Calculated properties

Formula & Symmetry & System & Method & Result & experiment \\
\hline
In$_{5}$PSb$_{4}$ & No. 160 & - & PET-OMat-S (machine-learned potential) & frequency of the lowest Γ-point optical mode (negative values denote imaginary frequencies) 20.01 cm^-1 & - \\
CoNiAl$_{2}$ & No. 123 & -3.6% biaxial strain in the (110) plane, other dimensions held & GGA-PBEsol & magnetization M 0.00 μ_B/atom & - \\
MgCd$_{2}$ZnS$_{4}$ & No. 160 & - & r2SCAN meta-GGA & average volume per atom 23.2 Å³/atom & - \\
SiGe & P63/mmc & at 4 GPa & r2SCAN meta-GGA & calculated E$_{gap}$ 0.00 eV & Si0.5Ge0.5 (alloy, amorphous): optical gap = 1.45 eV (film, hydrogenated a-Si,Ge:H, about 50 at.% Ge, glow discharge, Tauc plot) \\